DFT results

Task: estimate the r2SCAN, initial state alone result for SrY3Pt2As4 [R3m] (element: As).
Answer: average As 3d5/2 binding energy in the initial-state approximation 39.71 eV and maximum As 3d5/2 BE difference between sites (initial-state estimate) 2.11 eV